Simulation summary

r²SCAN molecular dynamics predicts that a recoiling Al atom in Al2O3 (corundum structure, bonded to 6 O, 190-atom cell at 0 K, kicked along [1 -0.81 -0.19 -0.49], 39° from pointing at a bonded neighbour, on a line that passes 0.7 Å from the Al atom 3.1 Å ahead) (remark: this method missed its lab check in oxides; there may be one vacancy fewer) has a threshold displacement energy (for a Frenkel pair, not necessarily of the struck atom) of 53.8 eV.

r²SCAN gives an O atom (neighbours Ga at 1.85 Å (which has 4 O), In at 2.08 Å (6 O), In at 2.16 Å (6 O)) in a-InGaO (In:Ga = 3:1) (defect-free, melt-quenched sample 6) (remark: not checked against measurements; a learned potential made the glass) an initial-state O 1s binding-energy shift (relative to its element's mean in the defect-free film) of 0.00 eV.

PBEsol predicts that migration of the Mo interstitial in zircon-type HfSiO4 (path: the lowest for long-range travel along one line, charge +2) (remark: not checked against measurements) has a migration barrier of 1.03 eV and a migration volume (positive if pressure raises the barrier) of 2.4 Å³.

r²SCAN+rVV10 gives a free-standing (100) film of 4 cation layers cut from cubic (fluorite, Fm-3m) CeO2 (bare) (remark: this method missed its lab check) a change from the bulk in the spacing between cation layers 1 and 2 (counted from the surface, mean of both faces) of 1.4 % and a change from the bulk in the spacing between cation layers 2 and 3 (counted from the surface, mean of both faces) of 0.8 %.

HSE06 on r²SCAN+rVV10 geometries predicts that scandium-doped HfO2 in the polar Pca2_1 phase, Sc on 6.25% of cation sites with compensating V_O on 1.56% of O sites (in-plane lattice fixed to the polar phase's (111) plane at +1% biaxial strain, most stable orientation of this phase, one Hf30Sc2O63 special quasirandom structure) (remark: not checked against measurements) has an energy relative to the polar Pca21 film of 0.0 meV per formula unit.

r²SCAN with semicore states gives an O atom (bonded to 2 In and 1 Ga at 1.97 to 2.28 Å) in amorphous In-Ga-Zn-O (In:Ga:Zn = 3:1:1) (defect-free, melt-quenched sample 5) (remark: such values missed their lab check; a learned potential made the glass) a quadrupole coupling C_Q of ¹⁷O of -4.06 MHz.

PW6B95-D3(BJ)//ωB97X-D3(BJ) predicts that the product complex of the gas-phase ligand exchange WOF4 + TiCl4 → WOClF3 + TiCl3F (singlet) (remark: not checked against measurements) has an enthalpy at 298 K relative to the separated reactants of -40.2 kJ/mol.

LAK on r²SCAN geometries predicts that an In atom (neighbours O at 2.05, 2.14, 2.15, 2.15 and 2.31 Å; nearest metal Zn at 2.97 Å; 2.11 Å from the defect) with the most spin in its sphere at an O vacancy with one H 2.5 Å away (charge 0; as H on metal; the missing O was bonded to 3 In; the metals nearest to the vacant site are In at 2.1 Å, In at 2.1 Å, In at 2.2 Å, Zn at 2.9 Å and Ga at 3.5 Å) in melt-quenched amorphous InGaZnO4 (quench rate 3 K/ps) (remark: a learned potential made the glass; it may ionize in a larger cell; this form is never the stable one in HSE06) has a net s spin on the atom (in its PAW sphere) of 0.037 electrons, a net p spin on the atom (in its PAW sphere) of 0.037 electrons and a net d spin on the atom (in its PAW sphere) of 0.011 electrons.

r²SCAN gives O-site C with added H close to the a-HfO2/a-InGa3Zn2O8 interface (distance from interface 1 into the amorphous InGa3Zn2O8: 1.9 Å) (remark: one site in one model; includes a wider rearrangement of the stack; an unsure charge correction; the passivant doesn't stay bonded at the defect; not checked against measurements) a binding energy (positive if bound) relative to interstitial H 4.9 Å into the amorphous InGa3Zn2O8 (Fermi level at the VBM of amorphous InGa3Zn2O8) of -0.33 eV, a binding energy (positive if bound) relative to interstitial H 4.9 Å into the amorphous InGa3Zn2O8 (Fermi level at mid-gap of amorphous InGa3Zn2O8) of -0.33 eV and a binding energy (positive if bound) relative to interstitial H 4.9 Å into the amorphous InGa3Zn2O8 (Fermi level at the CBM of amorphous InGa3Zn2O8) of -0.33 eV.

r²SCAN molecular dynamics predicts that one impact of a neutral 50 eV Ar atom on α-quartz SiO2(0001) with 9.7 geminal silanol groups/nm², dosed with 2.8 HF/nm² (incident along the normal, on a line that passes 1.49 Å from H 2.4 Å above the top and 1.65 Å from O 1.6 Å above the top, slab at 0 K, depths below the host's highest atom, negative above it) (remark: the total energy wasn't well conserved; one trajectory, not a mean) has a kinetic energy of the slab (at 0.8 fs) of 0.00 eV, a kinetic energy of the slab (at 5 fs) of 0.00 eV, a kinetic energy of the slab (at 9.2 fs) of 0.00 eV, a kinetic energy of the slab (at 13.4 fs) of 0.14 eV, a kinetic energy of the slab (at 17.6 fs) of 1.19 eV and a kinetic energy of the slab (at 22 fs) of 3.80 eV.

LAK on r²SCAN geometries gives an In atom (bonded to 6 O at 2.07 to 2.31 Å) in amorphous In-Ga oxide (In:Ga = 2:1) (defect-free, quenched sample 4) (remark: such values missed their lab check, which had only other elements; a learned potential made the glass) a quadrupole coupling C_Q of ¹¹⁵In of 158 MHz.

HSE06 on r²SCAN geometries gives an O atom (bonded to 3 Ga; 3.78 Å from the defect) at an O vacancy holding two H (charge +2; as one H on metal and a hydroxyl; the missing O was bonded to 3 In and 1 Ga; nearest metals In at 2.0 Å, In at 2.2 Å, Ga at 2.4 Å, In at 2.8 Å and In at 3.8 Å) in amorphous In-Ga oxide (In:Ga = 1:1) (remark: such values missed their lab check; a learned potential made the glass) a quadrupole coupling C_Q of ¹⁷O of 5.49 MHz.